Calculated properties

Compound  Space group  Theory  Result
tetragonal W4Cr3 intermetallic  I4/mmm  DFT (r2SCAN)  partial DOS of W 5d states at EF per eV and W atom 0.32; partial DOS of Cr 3d states at EF per eV and Cr atom 0.29
Ca2LaSb2  P-3m1  r2SCAN+rVV10  partial DOS of La 5d states at EF per eV and La atom 1.55; partial DOS of La 4f states at EF per eV and La atom 0.17; partial DOS of Ca 3d states at EF per eV and Ca atom 0.63; partial DOS of Sb 5s states at EF per eV and Sb atom 0.004; partial DOS of Sb 5p states at EF per eV and Sb atom 0.048
SrMg2PtGa  I4mm  DFT (r2SCAN)  partial DOS of Sr 4d states at EF per eV and Sr atom 0.54; partial DOS of Pt 5d states at EF per eV and Pt atom 0.18; partial DOS of Ga 4s states at EF per eV and Ga atom 0.045; partial DOS of Ga 4p states at EF per eV and Ga atom 1.05
monoclinic Ti2CuGe2 (titanium copper germanide)  C2/m  DFT (r2SCAN)  partial DOS of Ti 3d states at EF per eV and Ti atom 1.09; partial DOS of Cu 3d states at EF per eV and Cu atom 0.12; partial DOS of Ge 4s states at EF per eV and Ge atom 0.010; partial DOS of Ge 4p states at EF per eV and Ge atom 0.12
tetragonal MnNi6Al intermetallic  P4/mmm  DFT (r2SCAN)  partial DOS of Mn 3d states at EF per eV and Mn atom 0.25; partial DOS of Ni 3d states at EF per eV and Ni atom 0.48; partial DOS of Al 3p states at EF per eV and Al atom 0.17
rhombohedral CaNi2Pt intermetallic  R-3m  DFT (r2SCAN)  partial DOS of Ca 3d states at EF per eV and Ca atom 0.14; partial DOS of Ni 3d states at EF per eV and Ni atom 0.73; partial DOS of Pt 5d states at EF per eV and Pt atom 0.31
Ti3Zn  Pm-3m  DFT (r2SCAN)  partial DOS of Ti 3d states at EF per eV and Ti atom 1.06; partial DOS of Zn 3d states at EF per eV and Zn atom 0.020
tetragonal BaAuAl2Ge (barium gold aluminum germanide)  I4mm  DFT (r2SCAN)  partial DOS of Ba 5d states at EF per eV and Ba atom 0.37; partial DOS of Au 5d states at EF per eV and Au atom 0.068; partial DOS of Al 3p states at EF per eV and Al atom 0.27; partial DOS of Ge 4s states at EF per eV and Ge atom 0.014; partial DOS of Ge 4p states at EF per eV and Ge atom 0.17
monoclinic La8CoRuIr2 intermetallic  P2/m  DFT (r2SCAN)  partial DOS of La 5d states at EF per eV and La atom 0.76; partial DOS of La 4f states at EF per eV and La atom 0.069; partial DOS of Co 3d states at EF per eV and Co atom 0.24; partial DOS of Ru 4d states at EF per eV and Ru atom 0.14; partial DOS of Ir 5d states at EF per eV and Ir atom 0.11
monoclinic Sr2Al2Ge2P  C2/m  DFT (r2SCAN)  partial DOS of Sr 4d states at EF per eV and Sr atom 0.21; partial DOS of Al 3p states at EF per eV and Al atom 0.12; partial DOS of Ge 4s states at EF per eV and Ge atom 0.040; partial DOS of Ge 4p states at EF per eV and Ge atom 0.63; partial DOS of P 3p states at EF per eV and P atom 0.36
monoclinic ZrTi2Cu2Zn2 intermetallic  C2/m  DFT (r2SCAN)  partial DOS of Zr 4d states at EF per eV and Zr atom 0.96; partial DOS of Ti 3d states at EF per eV and Ti atom 1.05; partial DOS of Cu 3d states at EF per eV and Cu atom 0.12; partial DOS of Zn 3d states at EF per eV and Zn atom 0.015
Ir9In5B4  P-62m  DFT (r2SCAN)  partial DOS of Ir 5d states at EF per eV and Ir atom 0.45; partial DOS of In 5s states at EF per eV and In atom 0.062; partial DOS of In 5p states at EF per eV and In atom 0.17; partial DOS of B 2p states at EF per eV and B atom 0.095